When Cu2F8TlZr (space group No. 12) is calculated with r²SCAN+U, the Fermi-level density of states is 0.39 per eV per atom.

When IrTe6V2 (space group No. 12) is calculated with r²SCAN, the Fermi-level density of states is 0.22 per eV per atom.

When YMgSi (space group Pnma) is calculated with r²SCAN, the Fermi-level density of states is 0.49 per eV per atom.

When CrCuMnS4 (space group No. 74) is calculated with r²SCAN, the Fermi-level density of states is 0.19 per eV per atom.

We ran r²SCAN on Hf2NbRh5 (space group No. 55) and found that its Fermi-level density of states is 0.40 per eV per atom.

When Al4Au3Ca2Sn (space group No. 115) is calculated with r²SCAN, the Fermi-level density of states is 0.38 per eV per atom.

We ran r²SCAN on Pd6TaV (space group No. 123) and found that its Fermi-level density of states is 0.34 per eV per atom.

We ran r²SCAN on CuAg8 (space group P-31m) and found that its Fermi-level density of states is 0.26 per eV per atom.

When CuPdSb2 (space group No. 164) is calculated with r²SCAN, the Fermi-level density of states is 0.40 per eV per atom.

We ran r²SCAN on Cr2NRh (space group No. 187) and found that its Fermi-level density of states is 0.66 per eV per atom.

We ran r²SCAN on Ca6Ga5 (space group No. 71) and found that its Fermi-level density of states is 0.60 per eV per atom.

When AlCo3Sc2 (space group No. 166) is calculated with r²SCAN, the Fermi-level density of states is 0.59 per eV per atom.

When AgGdGe (space group No. 189) is calculated with r²SCAN, the Fermi-level density of states is 0.079 per eV per atom.

We ran r²SCAN on Co4GeMn4Si3 (space group No. 6) and found that its Fermi-level density of states is 0.17 per eV per atom.

We ran r²SCAN on LaPdAl5 (space group P4/mmm) and found that its Fermi-level density of states is 0.35 per eV per atom.

When CuLa2 (space group No. 139) is calculated with r²SCAN, the Fermi-level density of states is 0.98 per eV per atom.

We ran r²SCAN on VAs (space group Cmcm) and found that its Fermi-level density of states is 0.54 per eV per atom.

We ran r²SCAN on AgAl14Ga (space group No. 38) and found that its Fermi-level density of states is 0.38 per eV per atom.

When AgBa2Ge3Mg4 (space group No. 115) is calculated with r²SCAN, the Fermi-level density of states is 0.20 per eV per atom.

We ran r²SCAN on PtScSr (space group No. 129) and found that its Fermi-level density of states is 0.98 per eV per atom.

When Ca2LaNi2 (space group No. 15) is calculated with r²SCAN, the Fermi-level density of states is 0.70 per eV per atom.

We ran r²SCAN on Ni3RhAl4 (space group P4/mmm) and found that its Fermi-level density of states is 0.33 per eV per atom.

When ScSi4Sr (space group No. 55) is calculated with r²SCAN, the Fermi-level density of states is 0.41 per eV per atom.

We ran r²SCAN on SrAl2Ge2 (space group P-3m1) and found that its Fermi-level density of states is 0.050 per eV per atom.